At the r2SCAN meta-GGA level, YGaSe3 (yttrium gallium selenide) in Pnma shows an atomic volume of 23 A^3/atom.